GGA-PBEsol predicts that RhB (P63/mmc) (remark: without LO-TO splitting) has a top zone-centre optical mode of 584 cm-1. GGA-PBEsol predicts that LiScNiGe (F-43m) (remark: doubtful) has a mean electronic dielectric constant ε_∞ of 20.63 and a n_∞ (orientational average) of 4.542. DFT-LDA predicts that CsRb2InBr3Cl (Pm) has a volume per atom of 35.9 Å3/atom. r²SCAN predicts that HfZrCrMo3 (R3m) has a volume per atom of 17.3 Å3/atom.